First-principles data

In2NAs [Pmc21] by GGA-PBEsol → calculated band gap 0.0 eV
AlIn₂As₃(112̄0) [#156], 6.3 Å thick layer by GGA-PBE → electron affinity 4.6 eV
SnGeO4 [P-421m] by CHGNet 0.3.0+D3(BJ) (machine-learned potential) → volume 11 Å³/atom
PbSnSi₂Ge₄ [#82] by rSCAN (remark: doubtful: it includes the strain energy of another functional's geometry) → energy of formation 0.1 eV/atom
Na₂Te (disodium telluride) [#62], (010) surface, 4.8 Å thick layer by GGA-PBE → calculated smallest direct gap 1.731 eV
Ti₃CN₂(100) [#11], 15.7 Å thick layer by GGA-PBE → mean distance to the nearest neighbour 2.055 Å, distance between the film's outermost nuclei 14.47 Å, shortest distance between two atoms 1.922 Å
NaS₂ (disodium tetrasulfide) [#122] by PBE+D3 → calculated band gap 2.0 eV
LuYO₃ [#156], Zr-on-Lu substitution (Zr_Lu) (site 1 of 3), 16.7% Zr doping by r²SCAN → calculated widest gap near the Fermi level 3.304 eV, calculated gap between filled and empty levels 0.000 eV
TiMoS2Te2 [P-6m2], As substituting for Te, 1 in 8 by PBE+D3(BJ) → substitution energy 0.6 eV
SnSi3 [P3m1], Sb substituting for Sn, 1 in 9 by GGA-PBE → lattice constant a 4.060 Å, lattice constant c 6.707 Å, mean distance from the doped site to its 4 nearest neighbours 2.602 Å, change in volume per atom -0.011 %
Ga₄TeSe₂S [#156], neutral Se on the Te site (Se_Te), 32-atom supercell, elemental reference states by PET-OMat-S+D3(BJ) (machine-learned potential) → defect formation energy -0.7 eV
Fe (elemental iron), slab model of the (001) surface, t ≈ 13 Å, outermost Fe atoms replaced with Ta by GGA-PBE → work function 4.8 eV
MoSeTe [#160], isolated sheet, layer count 2 by HSE06@PBE (remark: doubtful) → electron affinity 3.1 eV
Si₆ON₇ [#1], dopants on nearby sites by GGA-PBEsol (remark: doubtful: it includes the strain energy of another functional's geometry) → interaction energy of the pair (negative for attraction) -1.730 eV
AgLi₂Br₃(010) [#12], 6.0 Å thick layer by PBE+D3 → surface energy 0.5 J/m2
Al₂SeS [#187] by PBE+D3(BJ) → calculated widest gap near the Fermi level 1.182 eV, calculated gap between filled and empty levels 1.182 eV
In2Ga2Se3Te [P3m1], As substituting for Se (site 3 of 3), 1 in 12 by PBE+D3(BJ) → lattice constant a 3.980 Å, lattice constant c 16.15 Å, mean distance from the doped site to its 3 nearest neighbours 2.598 Å, change in volume per atom -1.171 %
AlIn₂P₃(010) [#9], 3.5 Å thick layer by DFT-LDA → surface energy 0.6 J/m2
B3Sb2As [Imm2], (100) surface, 7.2 Å film by optB86b-vdW → electron affinity 4.7 eV
TaZrN₂ [#12] by PET-MAD-S 1.6 (machine-learned potential) → shear modulus (Hill average) 180.9 GPa, Young's modulus (Hill average) 432.5 GPa, Poisson's ratio (Hill average) 0.195, longitudinal speed of sound in a polycrystal 6.567 km/s, transverse speed of sound in a polycrystal 4.042 km/s, elastic Debye temperature 592.5 K
SnSiGe₂(112̄0) [#160], slab thickness 6.2 Å, H-passivated by GGA-PBEsol → calculated band gap 1.2 eV
InAlGa₂S₆ [#146] by PET-MAD-S 1.6 (machine-learned potential) → shear modulus (Hill average) 31.30 GPa, Young's modulus (Hill average) 84.44 GPa, highest zone-centre vibration of the computed cell 377.8 cm⁻¹, energy of mixing from GaAlS3 and GaInS3 in the R-3 structure 13.22 meV/atom, Poisson's ratio (Hill average) 0.349, longitudinal speed of sound in a polycrystal 5.689 km/s
LaBa₂SbO₆ [#148], Mg-on-La substitution (Mg_La), 1 of 4 replaced by GGA-PBEsol → substitution energy 4.4 eV
HfZr [P-6m2] by GGA-PBEsol → lattice constant a 3.168 Å, lattice constant c 5.064 Å, density 10.18 g/cm³, mean distance to the nearest neighbour 3.123 Å, mean distance from Zr to its 12 nearest neighbours 3.145 Å
In₂PSb(112̄0) [#160], 8.8 Å thick layer by MACE-MPA-0 (machine-learned potential) → surface energy 0.4 J/m2
AsP3 [R-3m] by DFT-LDA → elastic constant C13 35.45 GPa, elastic constant C33 65.92 GPa, elastic constant C44 75.32 GPa
PbBrI [R3m], sheet, 2 layers by vdW-DF-cx (remark: doubtful) → ionization energy 6.5 eV
NbTaAsP(010) [#44], 6.8 Å thick layer by SevenNet-0 (machine-learned potential) → surface energy 1.8 J/m2
TiGaCl6, neutral Cl-on-Ga antisite in a sheet, 32-atom cell by GGA-PBE (remark: doubtful: the moment doesn't fit the electron count, so bands are partly filled on this k-mesh) → net spin moment of the cell 1.411 μB, largest spin moment on one atom 0.517 μB
trigonal tellurium(0001) [#154], 21.9 Å thick layer by PBEsol+D3(BJ) (remark: doubtful) → work function 4.5 eV; vs experimental value: Te (A8, P3121): work function = 4.73 eV (thermionic)
GeP (germanium monophosphide), neutral Ge on the P site (Ge_P) (site 3 of 3) in a sheet, Ge-rich environment, 36 atoms per supercell by GGA-PBE → defect formation energy 1.3 eV
NiPtCo(010) [#44], 3.6 Å thick layer by PET-OMat-S (machine-learned potential) → surface energy 2.2 J/m2